[r²SCAN+rVV10] H–Si(100)(2×1) with one Si–H bond per dimer atom, band of the skeletal bend at N bonded to two C and Hf (mixed with the skeletal bend at Hf bonded to three N and Si; Hf-N stretch of N bonded to two C and Hf; the lower in wavenumber of 2 such; one mode per cell) at the reacting site after the step Si-H* + Hf(NEtMe)4 → Si-Hf(NEtMe)3* + HNEtMe, lateral cell size 1.2 nm² (remark: not checked against measurements; this method's intensities are noisy on Si and Ge, and weak ones by twofold or more; the product may have lower forms): infrared intensity I⊥ (per cell, field perpendicular to the surface plane) = 1.5 km/mol
[r²SCAN+rVV10] amorphous SiO2 surface carrying 4.1 × 10¹⁴ OH/cm², band of the Hf-Cl stretch of Cl bonded to Hf (mixed with the torsion of OH bonded to Si; one mode per cell) at the reacting site before the step O-H* + O-HfCl3* → (O)2HfCl2* + HCl (earlier: HfCl4 binds at O-H and loses Cl as HCl), lateral cell size 1.5 nm² (remark: not checked against measurements; one small patch, and a learned potential made the glass; less sure, as it couples to atoms that were held): infrared intensity I⊥ (per cell, field perpendicular to the surface plane) = 27 km/mol
[r²SCAN+rVV10] bare Ru(0001) surface, band of the rock of CH3 bonded to C (2 modes per cell) at the reacting site before the step Et* + H* → C2H6 (earlier: C2H6 dissociates at a bond to H), lateral cell size 1.0 nm² (remark: not checked against measurements): infrared intensity I⊥ (per cell, field perpendicular to the surface plane) = 0.0 km/mol
[DFT-PBEsol] otherwise hydrogen-covered germanium (110) face, band of the rock of GeH3 bonded to Ge (2 modes per cell) at the reacting site before the step GeH3* → GeH* + H2(g) (at two bonded surface atoms (Ge-GeH3 and Ge-H)), lateral cell size 1.4 nm² (remark: not checked against measurements): infrared intensity I⊥ (per cell, field perpendicular to the surface plane) = 2.0 km/mol